{"formula": "rebonded SB steps on clean Si(001)-(2×1)", "case": "reaction AsH3(g) → AsH2* + H* (dissociative adsorption) at two neighbouring rebonded atoms at a step's foot (bare Si and bare Si), 4.73 nm² slab cell", "xc": "transition-state theory on r2SCAN+rVV10", "remark": "this method missed its lab check on barriers; the steps were kept buckled, though a level form with spins is lower in some methods", "common logarithm of the barrier-crossing frequency per free site, in s⁻¹, from the gas at 1 Torr and 600 °C": 4.4, "common logarithm of the barrier-crossing frequency per free site, in s⁻¹, from the gas at 1 Torr and 800 °C": 4.1, "common logarithm of the barrier-crossing frequency per free site, in s⁻¹, from the gas at 1 Torr and 1000 °C": 4.0, "log k (base 10, s⁻¹) referenced to the adsorbed state, T = 400 °C": 11.6, "log k (base 10, s⁻¹) referenced to the adsorbed state, T = 600 °C": 11.8, "log k (base 10, s⁻¹) referenced to the adsorbed state, T = 800 °C": 11.9}
{"formula": "α-quartz SiO2(0001) with 9.7 geminal OH groups per nm²", "case": "etch step (*O)2Si(OH)2 + H2O(g) → (*O)Si(OH)3 + *OH (H2O breaking the Si-O back bond), lateral cell area of 1.44 nm²", "xc": "transition-state theory on rev-vdW-DF2//r2SCAN+rVV10", "remark": "r2SCAN+rVV10 missed its lab check on barriers", "log10 of the gas-surface reaction rate per open site in s⁻¹ at 1 Torr and 25 °C, gas phase as the initial state": -21.8, "log10 of the gas-surface reaction rate per open site in s⁻¹ at 1 Torr and 250 °C, gas phase as the initial state": -11.6, "log10 of the gas-surface reaction rate per open site in s⁻¹ at 1 Torr and 600 °C, gas phase as the initial state": -6.1, "common logarithm of the elementary-step rate constant in s⁻¹ at 25 °C, referenced to the adsorbed state": -19.0, "common logarithm of the elementary-step rate constant in s⁻¹ at 250 °C, referenced to the adsorbed state": -5.6, "common logarithm of the elementary-step rate constant in s⁻¹ at 600 °C, referenced to the adsorbed state": 1.5}